When the gas-phase dissociative ionization e⁻ + VCp(OH) → VCp + OH⁺ + 2 e⁻ is calculated with CCSD(T)//ωB97X-D3(BJ) (remark: not checked against measurements), the thermochemical reaction threshold ΔE(0 K) is 18.47 eV. We ran ωB97M-V//ωB97X-D3(BJ) on the gas-phase dissociative ionization e⁻ + Pt(NH2)(acac) → Pt(acac)⁺ + NH2 + 2 e⁻ (acac: acetylacetonato) (remark: not checked against measurements) and found that its thermochemical reaction threshold ΔE(0 K) is 10.56 eV. When the gas-phase dissociative electron attachment e⁻ + TaCl3(NMe2) → TaCl3 + NMe2⁻ is calculated with CCSD(T)//ωB97X-D3(BJ) (remark: not checked against measurements; a ground state's spin is unsure), the thermochemical reaction threshold ΔE(0 K) is 3.31 eV. We ran CCSD(T)//ωB97X-D3(BJ) on the gas-phase dissociative electron attachment e⁻ + In(SiMe3)Cl2 → InCl2 + SiMe3⁻ (remark: not checked against measurements) and found that its thermochemical reaction threshold ΔE(0 K) is 1.96 eV. We ran B2GP-PLYP-D3(BJ)//ωB97X-D3(BJ) on the gas-phase dissociative electron attachment e⁻ + Zr(vinyl)(NMe2)3 → Zr(NMe2)3⁻ + C2H3 (remark: not checked against measurements) and found that its thermochemical reaction threshold ΔE(0 K) is 3.43 eV. When the gas-phase dissociative ionization e⁻ + SbH2(NMe2) → SbH2 + NMe2⁺ (rearranged) + 2 e⁻ is calculated with B2GP-PLYP-D3(BJ)//ωB97X-D3(BJ) (remark: not checked against measurements), the thermochemical reaction threshold ΔE(0 K) is 7.79 eV. When the capture of a free electron by vapor-phase TaCl5(OH2) with dissociation to TaCl5⁻ + H2O is calculated with CCSD(T)//ωB97X-D3(BJ) (remark: not checked against measurements), the thermochemical reaction threshold ΔE(0 K) is -1.86 eV. When the gas-phase dissociative electron attachment e⁻ + Hf(NMe2)3(SMe) → Hf(NMe2)2(SMe) + NMe2⁻ is calculated with r2SCAN-D4//ωB97X-D3(BJ) (remark: not checked against measurements), the thermochemical reaction threshold ΔE(0 K) is 3.54 eV. When the gas-phase dissociative electron attachment e⁻ + ScCp2Br → ScCpBr⁻ + Cp is calculated with ωB97M-V//ωB97X-D3(BJ) (remark: not checked against measurements; a ground state's spin is unsure), the thermochemical reaction threshold ΔE(0 K) is 3.63 eV. When the gas-phase dissociative electron attachment e⁻ + MoCpCl2 → MoCl2⁻ + Cp is calculated with CCSD(T)//ωB97X-D3(BJ) (remark: not checked against measurements), the thermochemical reaction threshold ΔE(0 K) is 1.50 eV. We ran PBE0-D3(BJ)//ωB97X-D3(BJ) on the gas-phase dissociative ionization e⁻ + YCl2(OtBu) → YCl2⁺ + OtBu + 2 e⁻ (remark: not checked against measurements) and found that its thermochemical reaction threshold ΔE(0 K) is 11.55 eV. When the gas-phase dissociative ionization e⁻ + 4-MeOC6H4NH2 → C6H6NO⁺ (SMILES Nc1ccc([O])cc1) + CH3 + 2 e⁻ (parent molecule: 4-methoxyaniline) is calculated with CCSD(T)//ωB97X-D3(BJ), the thermochemical reaction threshold ΔE(0 K) is 9.39 eV. We ran r2SCAN-D4//ωB97X-D3(BJ) on the gas-phase dissociative ionization e⁻ + Ti(SiMe3)(OMe)3 → Ti(OMe)3⁺ + SiMe3 + 2 e⁻ (remark: not checked against measurements) and found that its thermochemical reaction threshold ΔE(0 K) is 8.41 eV. We ran CCSD(T)//ωB97X-D3(BJ) on the gas-phase ion-pair formation e⁻ + GaMe2(NMe3) → GaMe(NMe3)⁺ + CH3⁻ + e⁻ (remark: not checked against measurements) and found that its thermochemical reaction threshold ΔE(0 K) is 8.06 eV. When the gas-phase ion-pair formation e⁻ + Rh(acac) → Rh⁺ + acac⁻ + e⁻ (acac: acetylacetonato) is calculated with CCSD(T)//ωB97X-D3(BJ) (remark: not checked against measurements; a ground state's spin is unsure; an atom's spin-orbit lowering may be too small), the thermochemical reaction threshold ΔE(0 K) is 8.03 eV. We ran B2GP-PLYP-D3(BJ)//ωB97X-D3(BJ) on the gas-phase dissociative ionization e⁻ + Sc(NMe2)2(OH) → Sc(NMe2)2⁺ + OH + 2 e⁻ (remark: not checked against measurements) and found that its thermochemical reaction threshold ΔE(0 K) is 10.89 eV. We ran r2SCAN-D4//ωB97X-D3(BJ) on the gas-phase dissociative electron attachment e⁻ + TeMe(OtBu) → TeMe⁻ + OtBu (remark: not checked against measurements) and found that its thermochemical reaction threshold ΔE(0 K) is 0.42 eV. When the gas-phase dissociative ionization e⁻ + VO(OEt)3 → VO(OEt)2 + OEt⁺ (rearranged) + 2 e⁻ is calculated with r2SCAN-D4//ωB97X-D3(BJ) (remark: not checked against measurements), the thermochemical reaction threshold ΔE(0 K) is 10.21 eV. When the gas-phase dissociative ionization e⁻ + TaCl4(hfac) → TaCl3(hfac)⁺ + Cl + 2 e⁻ (hfac: hexafluoroacetylacetonato) is calculated with B2GP-PLYP-D3(BJ)//ωB97X-D3(BJ) (remark: not checked against measurements), the thermochemical reaction threshold ΔE(0 K) is 10.74 eV. We ran r2SCAN-D4//ωB97X-D3(BJ) on the gas-phase dissociative electron attachment e⁻ + SeMePh → SeMe + Ph⁻ (remark: not checked against measurements) and found that its thermochemical reaction threshold ΔE(0 K) is 2.13 eV. When the gas-phase ion-pair formation e⁻ + Ti(SiH3)(NMe2)3 → Ti(SiH3)(NMe2)2⁻ + NMe2⁺ (rearranged) + e⁻ is calculated with PBE0-D3(BJ)//ωB97X-D3(BJ) (remark: not checked against measurements), the thermochemical reaction threshold ΔE(0 K) is 8.51 eV. When the gas-phase ion-pair formation e⁻ + WMe6 → WMe5⁺ + CH3⁻ + e⁻ is calculated with CCSD(T)//ωB97X-D3(BJ) (remark: not checked against measurements), the thermochemical reaction threshold ΔE(0 K) is 8.14 eV. When the gas-phase dissociative electron attachment e⁻ + GaMe2(NC4H8) → GaMe2 + NC4H8⁻ (ligand: pyrrolidino) is calculated with CCSD(T)//ωB97X-D3(BJ) (remark: not checked against measurements), the thermochemical reaction threshold ΔE(0 K) is 2.92 eV. We ran CCSD(T)//ωB97X-D3(BJ) on the gas-phase dissociative ionization e⁻ + AlMe3(NMe3) → AlMe3 + NMe3⁺ + 2 e⁻ (remark: not checked against measurements) and found that its thermochemical reaction threshold ΔE(0 K) is 9.06 eV. When the gas-phase dissociative electron attachment e⁻ + NbF4(OiPr) → NbF4 + OiPr⁻ is calculated with ωB97M-V//ωB97X-D3(BJ) (remark: not checked against measurements), the thermochemical reaction threshold ΔE(0 K) is 2.23 eV. When the gas-phase dissociative electron attachment e⁻ + ScCl2(OtBu) → ScCl2⁻ + OtBu is calculated with ωB97M-V//ωB97X-D3(BJ) (remark: not checked against measurements; unsure, as CCSD(T) disagrees), the thermochemical reaction threshold ΔE(0 K) is 3.55 eV. When the gas-phase dissociative electron attachment e⁻ + V(NtBu)H3 → V(NtBu)H2⁻ + H is calculated with CCSD(T)//ωB97X-D3(BJ) (remark: not checked against measurements; some of this molecule's thresholds have a large triples correction), the thermochemical reaction threshold ΔE(0 K) is 1.05 eV. We ran r2SCAN-D4//ωB97X-D3(BJ) on the gas-phase dissociative electron attachment e⁻ + ScCp2(SiH3) → ScCp2 + SiH3⁻ (remark: not checked against measurements) and found that its thermochemical reaction threshold ΔE(0 K) is 1.07 eV. When the gas-phase dissociative ionization e⁻ + Te(NEtMe)2 → Te(NEtMe) + NEtMe⁺ (rearranged) + 2 e⁻ is calculated with ωB97M-V//ωB97X-D3(BJ) (remark: not checked against measurements), the thermochemical reaction threshold ΔE(0 K) is 6.89 eV. When the gas-phase dissociative ionization e⁻ + InMe2(iBu) → InMe2⁺ + iBu + 2 e⁻ is calculated with CCSD(T)//ωB97X-D3(BJ) (remark: not checked against measurements), the thermochemical reaction threshold ΔE(0 K) is 8.49 eV. We ran B2GP-PLYP-D3(BJ)//ωB97X-D3(BJ) on the gas-phase ion-pair formation e⁻ + Al(NMe2)3 → Al(NMe2)2⁻ + NMe2⁺ (rearranged) + e⁻ (remark: not checked against measurements) and found that its thermochemical reaction threshold ΔE(0 K) is 8.63 eV. We ran PBE0-D3(BJ)//ωB97X-D3(BJ) on the gas-phase dissociative ionization e⁻ + LaCl3(thf) → LaCl3 + THF⁺ + 2 e⁻ (thf: tetrahydrofuran) (remark: not checked against measurements) and found that its thermochemical reaction threshold ΔE(0 K) is 10.38 eV.